ωB97M-V//ωB97X-D3(BJ) run on gas-phase dissociative electron attachment e⁻ + AlH2(NHMe) → AlH(NHMe) + H⁻ (remark: not checked against measurements) finished: thermochemical threshold energy at 0 K = 2.96 eV
HSE06 ΔSCF on r²SCAN+rVV10 geometries run on InGaZnO4 (amorphous, bare surface), C atom (bonded to 3 H and C; one of 2 alike) of intact adsorbed Ru(EtCp)2, coverage 0.86 per nm² (remark: not checked against measurements; one small patch, and a learned potential made the glass; a bond of the surface opens) finished: core-level C 1s binding-energy shift (relative to C bonded to 3 H and C in gaseous Ru(EtCp)2) = 0.72 eV
r2SCAN run on wurtzite GaN, point defect B_N finished: Bader charge of the B atom (defect charge +4) = 2.20 e, Bader charge of the B atom (defect charge 0) = -0.89 e, Bader charge of the B atom (defect charge -1) = -0.99 e, Bader charge of the B atom (defect charge -2) = -1.04 e
scalar-relativistic r²SCAN run on B–Ca pair (neutral atoms, isolated), lowest electronic state found, relative to the separate atoms (remark: not checked against measurements) finished: interaction energy (0.1 Å apart) = 7533.6 eV, interaction energy (0.125 Å apart) = 5307.3 eV, interaction energy (0.15 Å apart) = 3937.1 eV, interaction energy (0.2 Å apart) = 2373.4 eV, interaction energy (0.25 Å apart) = 1522.1 eV, interaction energy (0.3 Å apart) = 1015.5 eV
RPBE//rev-vdW-DF2 run on reaction SiHCH3* → SiCH3* + H* on Si-terminated ZrSi2(021) (axes c < a < b) finished: activation barrier from the adsorbed reactant = 0.27 eV
rev-vdW-DF2 run on reaction Mo(cyclo[CCHCHCHCHCH])* → Mo* + cyclo[CCHCHCHCHCH]* on Si-terminated hexagonal MoSi2(10-11) (remark: this method puts whole depositions too far uphill) finished: reaction energy (each species adsorbed separately) = 1.39 eV
r2SCAN run on interstitial N atom in a stack of amorphous SiO2 between two Ru(0001) electrodes, with 1.1 excess O atoms per nm², 1.0 Å from the electrode's outer plane at interface 1, 10.5×10¹³ per cm² (remark: one site in one model; only its sign was checked against measurements) finished: shift of the electron barrier (positive if the effective work function rises) = 0.06 eV
BEEF-vdW on rescaled rev-vdW-DF2 geometries run on Cu(110) with one Cu atom 2.5 Å below the surface replaced by Sb (remark: the same calculation in rev-vdW-DF2 missed its lab check on pure metals) finished: substitution energy (Sb taken from gaseous SbH3 minus 3/2 H2, Cu returned to solid Cu) = -0.66 eV, segregation energy (from the like site 3.7 Å deep, negative if this site is favored) = 0.07 eV